Simulation summary

PBEsol predicts that Si: silicon with 1 C, 2 N and 1 H added, and 1 Si removed, in charge state +1, structure 57fdb9 has an energy relative to the initial configuration of -0.30 eV.